Relaxed structures from a DFT study of the gas-phase oxidative addition TaHCp2 + GeH4 → TaH2(GeH3)Cp2

They can include metastable forms and fragments. Learned potentials proposed many of the starting structures.

An intermediate (10 C, 1 Ge, 15 H and 1 Ta atoms, triplet), relaxed in ωB97X-D3(BJ):
27
pbc="F F F"
Ta -0.191 0.028 -0.095
C 1.239 -0.209 1.946
H 1.179 -1.097 2.575
C 2.132 0.001 0.876
H 2.88 -0.705 0.52
C 1.846 1.272 0.295
H 2.38 1.739 -0.532
C 0.828 1.883 1.082
H 0.447 2.896 0.955
C 0.433 0.961 2.08
H -0.348 1.121 2.821
C -0.83 -2.302 -0.391
H -1.52 -2.762 0.315
C 0.59 -2.395 -0.362
H 1.177 -2.882 0.416
C 1.098 -1.67 -1.456
H 2.15 -1.523 -1.7
C 0.001 -1.151 -2.203
H 0.064 -0.589 -3.134
C -1.197 -1.575 -1.556
H -2.214 -1.377 -1.889
H -1.679 -0.054 0.88
Ge -1.998 2.046 -0.11
H -1.615 3.274 -0.98
H -2.017 2.564 1.358
H -1.381 0.818 -1.246
H -3.456 1.687 -0.462
